Simulation summary

crystal & case & method & result \\
\hline
solid Mo(C12H18)(CO)3 (C12H18 has SMILES Cc1c(C)c(C)c(C)c(C)c1C) & molecular crystal, space group Pbca, 8 formula units per primitive cell, hypothetical packing copied from the Cr analogue & rev-vdW-DF2 & mean Mo-C bond length 2.252 Å; shortest intermolecular O-H contact 2.37 Å; shortest intermolecular C-H contact 2.77 Å; shortest intermolecular O-C contact 3.15 Å \\
solid Mo(C5H5)(allyl)(CO)2 & molecular crystal, space group P21/c, 8 formula units per primitive cell, hypothetical packing copied from the Cr analogue, an ordered model of a disordered crystal & rev-vdW-DF2 & mean Mo-C bond length 2.257 Å; shortest intermolecular O-H contact 2.28 Å; shortest intermolecular C-H contact 2.55 Å; shortest intermolecular C-C contact 3.17 Å; shortest intermolecular Mo-C contact 4.35 Å \\